Computed values

MgCdS₂ (P3m1, No. 156), neutral Mg vacancy (V_{Mg}) (site 2 of 3), 48-atom supercell, referenced to the pure elements
functional: PBEsol+D3
remark: doubtful: it includes the strain energy of another functional's geometry
defect formation energy: 6.13 eV

GaAlBN₃ (Cmc2₁, No. 36), neutral B self-interstitial (Bᵢ), 24-atom supercell, referenced to the pure elements
functional: r2SCAN meta-GGA
defect formation energy: 4.68 eV

HfPd4Te5Se5 (P3m1), neutral Te vacancy (site 3 of 5), 45-atom cell, from the pure elements
functional: optB88-vdW
remark: doubtful: it includes the strain energy of another functional's geometry
defect formation energy: 0.79 eV

NbW₃S₂Se₆ (Imm2, No. 44), neutral Se vacancy (V_{Se}) (site 1 of 3), 24-atom supercell, referenced to the pure elements
functional: SevenNet-l3i5 (machine-learned potential)
remark: doubtful: it includes the strain energy of another functional's geometry
defect formation energy: 2.11 eV

SrPb₂SnTe₄ (P4/mmm, No. 123), neutral Sr vacancy (V_{Sr}), 32-atom supercell, referenced to the pure elements
functional: DFT-LDA
remark: doubtful: it includes the strain energy of another functional's geometry
defect formation energy: 5.20 eV

TiNbCo4Ag2 (P-4m2), neutral Co vacancy (next to 4 Ag, 4 Co and 4 Nb), 32-atom cell, from the pure elements
functional: GGA-PBEsol
defect formation energy: 1.64 eV

YZnGa5 (P4/mmm), neutral Zn vacancy, 28-atom cell, from the pure elements
functional: HSE06 hybrid DFT
remark: doubtful: it includes the strain energy of another functional's geometry
defect formation energy: -0.22 eV

HfTi₄C₂N₃ (R3m, No. 160), neutral C vacancy (V_{C}) (next to 6 Ti), 40-atom supercell, referenced to the pure elements
functional: r2SCAN+SOC
remark: doubtful: it includes the strain energy of another functional's geometry
defect formation energy: 1.37 eV

K₂PbCr₂O₈ (R3̄m, No. 166), neutral Pb-on-Cr antisite (Pb_{Cr}), 26-atom supercell, referenced to the pure elements
functional: BEEF-vdW
remark: doubtful: it includes the strain energy of another functional's geometry
defect formation energy: 10.15 eV

La₂PTe (R3̄m, No. 166), neutral H interstitial (Hᵢ), 28-atom supercell, referenced to the pure elements
functional: r2SCAN meta-GGA
defect formation energy: -0.16 eV

CrGa₄ (Im3̄m, No. 229), neutral Cr vacancy (V_{Cr}), 25-atom cell, Ga-rich growth conditions
functional: HSE06 hybrid DFT
remark: doubtful: it includes the strain energy of another functional's geometry
defect formation energy: 3.08 eV

Mg₂Zr₄CN (P3̄m1, No. 164), neutral N vacancy (V_{N}), 32-atom supercell, referenced to the pure elements
functional: HSE06 hybrid DFT
remark: doubtful: it includes the strain energy of another functional's geometry
defect formation energy: 4.04 eV

CaPd2P2 (P2/m), neutral B interstitial, 30-atom cell, from the pure elements
functional: optB88-vdW
remark: doubtful: it includes the strain energy of another functional's geometry
defect formation energy: 2.21 eV

MgCd₂S₂Se (Cm, No. 8), neutral S vacancy (V_{S}) (site 4 of 4), 36-atom supercell, referenced to the pure elements
functional: GGA-PBEsol
defect formation energy: 3.15 eV

TiRu6Al5 (I4/mmm), neutral Ru vacancy (next to 6 Al and 2 Ti), 24-atom cell, from the pure elements
functional: GGA-PBEsol
defect formation energy: 1.61 eV

AlZrTaO₆ (P4₂nm, No. 102), neutral O self-interstitial (Oᵢ), 36-atom supercell, referenced to the pure elements
functional: DFT-LDA
remark: doubtful: it includes the strain energy of another functional's geometry
defect formation energy: 0.61 eV

HfPdNiAl (P3̄m1, No. 164), neutral Pd-on-Hf antisite (Pd_{Hf}), 32-atom supercell, referenced to the pure elements
functional: rev-vdW-DF2
remark: doubtful: it includes the strain energy of another functional's geometry
defect formation energy: 1.86 eV

Sn₂Ge₆SeTe₇ (P1, No. 1), neutral Ge vacancy (V_{Ge}) (site 3 of 6), 32-atom supercell, referenced to the pure elements
functional: GGA-PBEsol
defect formation energy: 0.39 eV

ScIrAu₂ (P4/mmm, No. 123), neutral Au vacancy (V_{Au}), 32-atom supercell, referenced to the pure elements
functional: vdW-DF3-opt2
remark: doubtful: it includes the strain energy of another functional's geometry
defect formation energy: 1.65 eV

Rb₂NbSeCl₅ (I4mm, No. 107), neutral Nb vacancy (V_{Nb}), 36-atom supercell, referenced to the pure elements
functional: GGA-PBEsol
defect formation energy: 4.68 eV

LuFe2 (P63/mmc), neutral Fe vacancy (site 1 of 2), 36-atom cell, Fe-rich
functional: PET-OMat-S (machine-learned potential)
defect formation energy: 1.91 eV

glaserite-type Rb₃NaRu₂O₈, neutral O vacancy (V_{O}) (2-fold site), 42-atom supercell, referenced to the pure elements
functional: r2SCAN+D3(BJ)-ATM
defect formation energy: 2.30 eV

MnCo₄In (F4̄3m, No. 216), neutral Mn vacancy (V_{Mn}), 24-atom supercell, referenced to the pure elements
functional: GGA-PBEsol
defect formation energy: 1.79 eV

VRuAg₂ (P4/nmm, No. 129), neutral Ru-on-Ag antisite (Ru_{Ag}) (next to 8 Ag and 4 Ru), 32-atom supercell, referenced to the pure elements
functional: r2SCAN meta-GGA
defect formation energy: 1.23 eV